one P atom filling a single Si vacancy 0.7 Å beneath the Si/Ti-terminated (210) facet of TiSi, a > c > b by rev-vdW-DF2 -> height of P relative to the top atomic plane of the clean surface -0.70 angstrom, off-center displacement of P 0.04 angstrom, P–Si nearest-neighbour distance 2.40 angstrom, P–Ti nearest-neighbour distance 2.47 angstrom, Bader charge on P -1.45 e, largest atomic displacement in the host lattice 0.07 angstrom